crystal, case, method, remark, "energy of adsorption before reaction, with negative values for bound states [eV]", "reaction energy at the most stable site found, from separated reactants to separated products [eV]"
α-cristobalite SiO₂(101) with 4.9 Q3 silanols (single Si-OH) per nm², "reaction O-Hf(NEtMe)3* + AcOH → O-Hf(NEtMe)2(OAc)* + HNEtMe (co-reactant's ligand exchange; following O-H* + Hf(NEtMe)4 → O-Hf(NEtMe)3* + HNEtMe; the grafted Hf is bonded to one O and one OH of the surface), 1.63 nm² surface cell", r2SCAN+rVV10, not checked against measurements, -1.04, -1.24